(001) Sc6Rh5Ge surface (Immm, no. 71), film 6.8 angstroms in thickness
functional: r2SCAN+rVV10
remark: doubtful
density of states within about 0.2 eV of the Fermi energy: 0.415 states/eV per atom

TaTi3Cu6Ga2 (Cm, no. 8)
functional: DFT (PBEsol)
remark: doubtful: it relaxed to a cell whose proportions differ from the given one's by over 8%
total magnetic moment per atom: 0.2 Bohr magnetons per atom

(101) Ir2AuSi2 surface (I4/mmm, no. 139), film 10.4 angstroms in thickness
functional: HISS+SOC
calculated E_gap: 0.0 eV

paramelaconite (Cu4O3), Ge substitutional on O (site 2 of 2), doped with 16.7% germanium
functional: r2SCAN+D3(BJ)
density of states within about 0.4 eV of the Fermi energy: 0.278 states/eV per atom
spin polarisation of the electronic states near the Fermi level: -29.05 %
net spin magnetization integrated over the cell: 1.459 Bohr magnetons
largest local magnetic moment (spin contribution): 0.505 Bohr magnetons

(110) TiPt2Cu surface (P4/mmm, no. 123), film 4.6 angstroms in thickness
functional: EAM (force field)
specific surface energy: 1.8 J/m²

HgMg2TeSSe (Pm, no. 6)
functional: PBEsol+D3(BJ)
remark: doubtful: it includes the strain energy of another functional's geometry
enthalpy of mixing ΔH_mix from the P3m1 end members HgMg2S2Se and HgMg2Te2Se: 8.260 meV per atom

Co2AlGe (P4/mmm), In substituting for Ge, 1 in 8
functional: OFR2
remark: doubtful: the cells may be in different spin or electronic states, so their differences needn't come from the stated change
density of states within about 0.4 eV of the Fermi energy: 0.365 states/eV per atom

ordered Ta0.75Nb0.25C (Fmm2, no. 42)
functional: r2SCAN meta-GGA
volume: 12 Å3/atom

Ca2Pt3PdAl4 (P-4m2), neutral Al-on-Pd antisite, 40-atom cell
functional: DFT (PBEsol)
density of states within about 0.4 eV of the Fermi energy: 0.493 states/eV per atom

(10-10) Mg6La2Ge3 surface (P-62m, no. 189), film 7.1 angstroms in thickness
functional: r2SCAN+SOC
remark: doubtful: it includes the strain energy of another functional's geometry
specific surface energy: 1.0 J/m²

MgZn6O7 (R3m), neutral Zn vacancy (site 5 of 6), 42-atom cell
functional: PBEsol+D3
net spin magnetization integrated over the cell: 1.948 Bohr magnetons
largest local magnetic moment (spin contribution): 0.383 Bohr magnetons

In2AlNP2 (Imm2, no. 44)
functional: mTASK
calculated E_gap: 0.8 eV